| Crystal | Space group | Case | Theory | Remark | Substitution energy [eV] |
|---|---|---|---|---|---|
| Mo3KSe3 | No. 176 | P on the Se site, 1 in 12 | DFT (PBEsol) | doubtful | 0.54 |
| ordered YSc1.5Ga0.5N3 | No. 156 | Ba on the Y site (site 2 of 2), 1 in 8 | DFT (PBEsol) | doubtful | 6.20 |
| ordered Mg0.5Cd0.5SiAs2 | No. 82 | Sn on the As site, 1 in 20 | optB88-vdW | doubtful: it includes the strain energy of another functional's geometry | 1.48 |
| Nb2CAl | No. 166 | P on the C site, 1 in 7 | DFT (PBE) | - | 1.45 |
| ordered TiSi0.875Ge0.125 | No. 10 | As on the Si site (site 5 of 5), 1 in 14 | DFT (PBE) | doubtful: it includes the strain energy of another functional's geometry | 0.10 |
| Fe2CsAs2 | No. 139 | Si on the As site, 1 in 10 | MACE-MPA-0 (machine-learned potential) | - | 0.72 |
| CrZr2B2 | No. 127 | Hf on the Zr site, 1 in 12 | DFT (PBE) | not the ground state | -0.12 |
| Al6NiPt3 | No. 156 | Cu on the Pt site (site 2 of 3), 1 in 9 | DFT (PBEsol) | - | 1.85 |